Relaxed structures from a DFT study of the recoil ejection of F from the surface of hydroxylated monoclinic HfO2(-111), with 2.3 terminal OH and 2.3 bridging OH per nm², then modified (OH replaced by F: 3.1 per nm²)

They can include metastable forms, forms that only their symmetry keeps from distorting, and reference structures, such as a clean host or a free molecule. Many lattices were held, and may come from another functional. Learned potentials proposed many of the starting structures, and made any amorphous part.

A slab (4 F, 8 H, 36 Hf and 74 O atoms), relaxed in r2SCAN with the first 45 atoms held:
122
Lattice="11.8704 0 0 -4.9449 11.0328 0 0 0 25.2" pbc="T T F"
H 5.751 0.775 2.004
H 0.148 4.439 2
H 6.411 8.122 2.001
O 6.536 0.742 2.556
O 0.933 4.409 2.553
O 7.196 8.091 2.554
H 7.313 2.317 2.789
H 1.708 5.995 2.787
H -3.897 9.674 2.787
O 7.827 3.063 3.194
O 2.221 6.74 3.193
O -3.384 10.418 3.194
O 10.59 0.437 3.717
O 4.985 4.115 3.717
O -0.62 7.793 3.717
O 4.18 0.523 3.891
O -1.425 4.201 3.891
O 4.84 7.878 3.891
O 1.743 1.992 4.309
Hf 9.5 2.307 4.263
O 8.008 5.67 4.308
Hf 3.895 5.984 4.263
O 2.403 9.348 4.307
Hf -1.71 9.662 4.263
Hf 6.26 0.164 4.485
O 8.253 0.694 4.528
Hf 3.756 2.563 4.468
Hf 0.655 3.841 4.484
O 2.648 4.372 4.528
Hf -1.849 6.241 4.467
Hf 6.92 7.519 4.484
O -2.957 8.05 4.527
Hf 4.416 9.918 4.467
Hf 0.508 0.409 4.787
Hf 6.774 4.087 4.787
Hf 1.168 7.764 4.787
O 5.817 2.115 5.188
O 0.213 5.793 5.187
O 6.478 9.47 5.187
O -0.555 2.245 5.378
O 5.71 5.923 5.378
O 0.105 9.6 5.378
O 8.502 3.201 5.728
O 2.897 6.879 5.728
O -2.708 10.556 5.728
O 3.712 2.773 6.419
O -1.892 6.47 6.438
O 4.371 10.136 6.429
O 6.619 0.146 6.789
O 1.009 3.858 6.78
O 7.283 7.517 6.828
O 0.189 0.291 6.934
O 6.469 3.99 6.942
O 0.866 7.659 6.944
Hf 5.504 1.974 7.284
Hf -0.13 5.662 7.27
Hf 6.156 9.341 7.289
O 4.224 0.409 7.543
Hf -0.274 2.291 7.532
O -1.394 4.089 7.534
Hf 5.985 5.97 7.611
O 4.885 7.768 7.554
Hf 0.377 9.644 7.572
O 9.644 1.675 7.736
Hf 8.51 3.494 7.748
O 4.009 5.374 7.717
Hf 2.935 7.214 7.741
O -1.588 9.023 7.712
Hf -2.688 10.859 7.73
Hf 2.771 3.78 7.933
Hf 8.358 0.117 7.979
Hf -2.848 7.463 8.014
O 1.754 1.797 8.281
O 8.039 5.466 8.346
O 2.412 9.167 8.348
O 7.232 1.962 8.482
O 1.632 5.659 8.519
O -3.97 9.32 8.549
O 4.536 2.978 8.814
O 5.159 10.247 8.847
O -1.06 6.582 8.879
O -0.211 2.734 9.538
O 5.991 6.267 9.632
O 0.366 9.947 9.598
O -2.327 10.931 9.824
O 8.809 3.519 9.908
O 3.254 7.257 9.912
O 2.39 3.645 9.992
O 8.019 0.039 10.056
O -3.209 7.347 10.091
Hf 1.508 1.698 10.441
Hf 7.734 5.368 10.462
Hf 2.114 9.077 10.488
O 0.204 0.151 10.606
Hf 2.031 5.638 10.569
Hf -3.563 9.377 10.719
O 5.578 1.379 10.78
Hf 7.563 1.94 10.794
Hf 4.483 3.224 10.772
Hf -1.08 6.863 10.829
Hf 5.161 10.619 10.784
O 0.95 7.439 10.943
Hf -1.25 3.465 11.033
O 6.494 3.774 10.953
O 0.14 5.068 11.091
Hf -0.676 10.836 11.114
O 6.383 8.835 11.161
O 3.884 5.182 11.344
Hf 4.977 7.243 11.273
O -1.515 8.811 11.256
O 9.697 1.585 11.355
O 3.266 1.729 11.51
O -2.315 5.311 11.504
O 3.913 9.12 11.458
F 6.793 6.3 12.02
O 0.386 2.55 12.081
O 1.048 10.05 12.111
F -2.889 10.514 12.315
H 1.565 10.713 12.608
F 7.398 1.477 12.688
H 0.271 1.927 12.81
F 4.547 7.116 13.127
